α-calcium fluoride, As_Ca
functional: DFT-HSE06
remark: this charge state isn't settled
distance between As and its nearest neighbor F in the +3 charge state: 1.71 Å
arsenic displacement from the lattice site in the +3 charge state: 0.49 Å
distance between As and its nearest neighbor F in the +1 charge state: 1.96 Å
arsenic displacement from the lattice site in the +1 charge state: 0.26 Å
distance between As and its nearest neighbor F in the 0 charge state: 2.11 Å
arsenic displacement from the lattice site in the 0 charge state: 0.01 Å